Within r²SCAN+SOC, monoclinic PbSrC₄N₄S₄ (C2) is found to have a volume of 19.1 Å³/atom.
monoclinic NbW (P2₁/m) was studied in AM05, where its volume equals 16.4 Å³/atom.